Compound  Symmetry  System  Theory  Distance between the Al-Sb neighbours that the load stretches most (at 17.5% shear strain) [Å]  Distance between the Al-Sb neighbours that the load stretches most (at 21% shear strain) [Å]  Distance between the Al-Sb neighbours that the load stretches most (at 24.5% shear strain) [Å]  Distance between the Al-Sb neighbours that the load stretches most (at 28% shear strain) [Å]  Distance between the Al-Sb neighbours that the load stretches most (at 31.5% shear strain) [Å]  Distance between the Al-Sb neighbours that the load stretches most (at 35% shear strain) [Å]
aluminum antimonide (AlSb)  #216  under (111)[11-2] shear, all other stress components relaxed  r2SCAN meta-GGA  2.698  2.706  2.715  2.724  2.731  2.739